With SevenNet-0+D3(BJ) (machine-learned potential), we obtain for C6H18N8O6S2 (space group P-1) (-3.6% biaxial strain in the (001) plane) a total energy per atom referenced to zero strain of 1.855 meV atom⁻¹ and an avg. in-plane stress (+ = tension) of -0.940 GPa. With PBEsol, we obtain for SiO2 (space group Ia-3d) (+1.5% biaxial strain in the (111) plane) a total energy per atom referenced to zero strain of 3.251 meV atom⁻¹ and an avg. in-plane stress (+ = tension) of 2.078 GPa. With BEEF-vdW, we obtain for tetradymite (Bi2Te2S) (space group R-3m) (+6.75% shear strain between [1-100] and [0001]) a total energy per atom referenced to zero strain of 2.398 meV atom⁻¹ and a shearing stress of 0.234 GPa. With HSE06, we obtain for GaIn7P5Sb3 (space group R3m) (+0.75% biaxial strain in the (0001) plane) a total energy per atom referenced to zero strain of 1.228 meV atom⁻¹ and an avg. in-plane stress (+ = tension) of 0.918 GPa. Calculations on In7P3As3Sb (space group Imm2) (+2.25% shear strain between [100] and [001]) with r2SCAN yield a total energy per atom referenced to zero strain of 1.725 meV atom⁻¹ and a shearing stress of 0.873 GPa. Calculations on PtSnTi2S8 (space group P3m1) (-2.4% biaxial strain in the (0001) plane, other dimensions held) with r2SCAN+rVV10 yield a total energy per atom referenced to zero strain of 15.99 meV atom⁻¹ and an avg. in-plane stress (+ = tension) of -5.277 GPa. Calculations on GaBa2Se (space group Cmcm) (+1.5% shear strain between [100] and [001]) with PET-MAD-S 1.6 (machine-learned potential) yield a total energy per atom referenced to zero strain of 0.797 meV atom⁻¹ and a shearing stress of 0.440 GPa. With PET-OMAD-S (machine-learned potential), we obtain for Sr3BaSeTe3 (space group Amm2) (+1% biaxial strain in the (010) plane) a total energy per atom referenced to zero strain of 1.937 meV atom⁻¹ and an avg. in-plane stress (+ = tension) of 0.855 GPa. With r2SCAN, we obtain for Cu7Sn3 (space group C2/m) (-1.5% uniaxial strain along [001]) (remark: doubtful: the k-mesh, or the interpolation on it, may be too coarse) a total energy per atom referenced to zero strain of 0.695 meV atom⁻¹ and a stress along the uniaxial loading direction (positive for tension) of -1.253 GPa. Calculations on RbKH2S2O6 (space group P1) (+3% uniaxial strain along [001]) with PBEsol yield a total energy per atom referenced to zero strain of 0.635 meV atom⁻¹ and a stress along the uniaxial loading direction (positive for tension) of 0.655 GPa. Calculations on Pb3GeO8 (space group P2) (-3% biaxial strain in the (001) plane) with r2SCAN (remark: doubtful) yield a total energy per atom referenced to zero strain of 17.89 meV atom⁻¹. With AM05, we obtain for stannite Cu2CdSnS4 (space group I-42m) (-0.5% uniaxial strain along [110]) a total energy per atom referenced to zero strain of 0.139 meV atom⁻¹ and a stress along the uniaxial loading direction (positive for tension) of -0.410 GPa.